Within r2SCAN+rVV10 on rescaled PBEsol geometries, the Al impurity on the (111) surface of Co (Fm-3m) (unreconstructed, with the B step (close-packed, with a triangular microfacet), on the vicinal (332) surface with terraces 11.3 Å wide, one Al per 7.3 Å of step, with Al in place of a step-edge Co atom) is found to have an Al magnetic moment of 0.1 Bohr magnetons.